{"compound": "Mg3Y3IrZn2", "space_group": "P31m", "system": "neutral Zn_Y, supercell size: 27 atoms", "method": "r2SCAN+SOC", "average DOS within approximately ±0.4 eV of the Fermi level [states/eV per atom]": 0.769}
{"compound": "ScHf4In5", "space_group": "P4/mmm", "system": "neutral Hf_In (site 3 of 3), supercell size: 40 atoms", "method": "PBEsol", "average DOS within approximately ±0.4 eV of the Fermi level [states/eV per atom]": 0.730}
{"compound": "SrSnS2F", "space_group": "P4/nmm", "system": "neutral S_Sn, supercell size: 40 atoms", "method": "HSE06", "average DOS within approximately ±0.4 eV of the Fermi level [states/eV per atom]": 0.175}
{"compound": "ZrNbSi2As2", "space_group": "P4mm", "system": "W_Zr, on 1 of 4 sublattice sites", "method": "r²SCAN", "average DOS within approximately ±0.4 eV of the Fermi level [states/eV per atom]": 0.255}
{"compound": "Mg11YCu", "space_group": "C2/m", "system": "neutral Y_Cu, supercell size: 52 atoms", "method": "r2SCAN+SOC", "average DOS within approximately ±0.4 eV of the Fermi level [states/eV per atom]": 0.448}
{"compound": "Nb2MoCN2", "space_group": "P3m1", "system": "Sb_Nb (next to 3 C and 3 N), on 1 of 8 sublattice sites", "method": "r2SCAN-L", "average DOS within approximately ±0.4 eV of the Fermi level [states/eV per atom]": 0.129}
{"compound": "Ta4Nb4CN3", "space_group": "P3m1", "method": "WC", "average DOS within approximately ±0.4 eV of the Fermi level [states/eV per atom]": 0.405}
{"compound": "LaRuIn5", "space_group": "P4/mmm", "system": "neutral v_La, supercell size: 28 atoms", "method": "r2SCAN-L", "average DOS within approximately ±0.4 eV of the Fermi level [states/eV per atom]": 0.555}
{"compound": "HfNi2Si2", "space_group": "I4/mmm", "method": "HSE06", "average DOS within approximately ±0.4 eV of the Fermi level [states/eV per atom]": 0.338}
{"compound": "CaTi2O4", "space_group": "Cmcm", "system": "Hf_Ca, on 1 of 6 sublattice sites", "method": "HSE12", "remark": "doubtful: the cell isn't fully relaxed", "average DOS within approximately ±0.4 eV of the Fermi level [states/eV per atom]": 0.098}
{"compound": "MgHf5Ni6", "space_group": "Immm", "method": "TM", "average DOS within approximately ±0.4 eV of the Fermi level [states/eV per atom]": 0.742}
{"compound": "Cu2ZnAsS4", "space_group": "I-42m", "system": "Cl_S, on 1 of 16 sublattice sites", "method": "HSE06", "remark": "doubtful: the cells may differ in a second way, such as a distortion that only some of them made, so their differences needn't come from the stated change", "average DOS within approximately ±0.4 eV of the Fermi level [states/eV per atom]": 0.132}
{"compound": "La6RuIr2Rh", "space_group": "R3", "system": "Zr_La (site 2 of 2), on 1 of 18 sublattice sites", "method": "HISS", "average DOS within approximately ±0.4 eV of the Fermi level [states/eV per atom]": 0.461}
{"compound": "Ca2Pt3CuGa4", "space_group": "P-4m2", "system": "neutral Ca_Pt (4-fold site), supercell size: 30 atoms", "method": "PBEsol", "average DOS within approximately ±0.4 eV of the Fermi level [states/eV per atom]": 0.479}
{"compound": "La3BiO", "space_group": "R-3m", "system": "H_O, on 1 of 9 sublattice sites", "method": "HSEsol", "average DOS within approximately ±0.4 eV of the Fermi level [states/eV per atom]": 0.806}
{"compound": "C15 NbCr2", "system": "Bi_Cr, on 1 of 16 sublattice sites", "method": "HSE06", "average DOS within approximately ±0.4 eV of the Fermi level [states/eV per atom]": 0.601}
{"compound": "MoReS3Se", "space_group": "P2/m", "method": "v2-sregTM", "average DOS within approximately ±0.4 eV of the Fermi level [states/eV per atom]": 0.431}
{"compound": "PdAuSb4", "space_group": "P4/mmm", "method": "WC", "average DOS within approximately ±0.4 eV of the Fermi level [states/eV per atom]": 0.374}
{"compound": "Co2FeSi", "space_group": "Fm-3m", "system": "Sn_Fe, doped with 25% tin", "method": "HSE06", "average DOS within approximately ±0.4 eV of the Fermi level [states/eV per atom]": 0.115, "DOS spin polarization near EF [%]": 98.12, "M_tot per cell [Bohr magnetons]": 20, "maximum spin magnetic moment on a single atom [Bohr magnetons]": 3.324}
{"compound": "TaNb3Cr8", "space_group": "P-4m2", "method": "BEEF-vdW", "average DOS within approximately ±0.4 eV of the Fermi level [states/eV per atom]": 1.131}
{"compound": "Y5Rh2Au", "space_group": "Fmmm", "system": "In_Au, on 1 of 4 sublattice sites", "method": "MGGAC", "average DOS within approximately ±0.4 eV of the Fermi level [states/eV per atom]": 0.835}
{"compound": "CoNi2CuAl4", "space_group": "R-3m", "system": "neutral v_Cu, supercell size: 32 atoms", "method": "r2SCAN+rVV10", "average DOS within approximately ±0.4 eV of the Fermi level [states/eV per atom]": 0.351}
{"compound": "BaRhF6", "space_group": "R-3m", "system": "O substituting for F, 1 in 18", "method": "r²SCAN", "remark": "doubtful: the cells may differ in a second way, such as a distortion that only some of them made, so their differences needn't come from the stated change", "average DOS within approximately ±0.4 eV of the Fermi level [states/eV per atom]": 0.216, "DOS spin polarization near EF [%]": -78.36}
{"compound": "Y8AsP3Te4", "space_group": "R-3m", "system": "La_Y (next to 1 As, 2 P and 3 Te), on 1 of 16 sublattice sites", "method": "HSE12s", "average DOS within approximately ±0.4 eV of the Fermi level [states/eV per atom]": 0.319}
{"compound": "FeGaGe", "space_group": "Fddd", "method": "r²SCAN", "average DOS within approximately ±0.4 eV of the Fermi level [states/eV per atom]": 0.422, "DOS spin polarization near EF [%]": -14.18, "maximum spin magnetic moment on a single atom [Bohr magnetons]": 1.802}
{"compound": "Zr3Au3Cu2", "space_group": "P-62m", "system": "Nb_Zr, on 1 of 9 sublattice sites", "method": "r²SCAN", "average DOS within approximately ±0.4 eV of the Fermi level [states/eV per atom]": 0.804}
{"compound": "Y6In2CO", "space_group": "Fm-3m", "method": "r²SCAN", "average DOS within approximately ±0.4 eV of the Fermi level [states/eV per atom]": 0.400}
{"compound": "Sr2CaCu2", "space_group": "P4/mbm", "system": "neutral B_i, supercell size: 30 atoms", "method": "SOGGA", "average DOS within approximately ±0.4 eV of the Fermi level [states/eV per atom]": 0.678}
{"compound": "NaIn3", "space_group": "Pm-3m", "method": "BEEF-vdW", "remark": "doubtful", "average DOS within approximately ±0.4 eV of the Fermi level [states/eV per atom]": 0.404}
{"compound": "BaHfAs2", "space_group": "P63/mmc", "system": "neutral v_Ba, supercell size: 32 atoms", "method": "PBEsol", "average DOS within approximately ±0.4 eV of the Fermi level [states/eV per atom]": 0.278}
{"compound": "312 MAX phase Hf3C2Sn", "method": "HSE06", "average DOS within approximately ±0.4 eV of the Fermi level [states/eV per atom]": 0.212}
{"compound": "WTi2C2Si", "space_group": "P63/mmc", "system": "Bi_Si, on 1 of 8 sublattice sites", "method": "r²SCAN", "average DOS within approximately ±0.4 eV of the Fermi level [states/eV per atom]": 0.451}